compound; space group; system; experimental value; theory; surface formation energy [J m⁻²]
(102)-oriented ScAsS surface; Pnma, #62; As-terminated, with S beneath; -; r2SCAN meta-GGA; 0.84
(110)-oriented β-W surface; -; terminated by half a layer of W, with W beneath; W (bcc, Im-3m): mean surface energy 2.8 J/m²; r2SCAN meta-GGA; 3.85